With harmonic transition-state theory on rev-vdW-DF2, we obtain for the reaction HCOOH* → HCOO* + H* on Ru(0001) precovered with 1.3 (EtCp) per nm² (1.59 nm² cell) (remark: this method missed its lab check on clean surfaces' barriers; any barrier to entering the layer is left out) a decadic logarithm of the reactive sticking coefficient at 300 °C in the absence of blocking by the layer of 0.0.